When Si on In's site next to a vacancy of P in zinc-blende InP (F-43m) (charge +1, Cs symmetry) is calculated with PBEsol at r2SCAN's lattice, the mean distance from Si to 3 P neighbours (for the defect's Si, 64-site cell, one k-point) is 2.293 Å.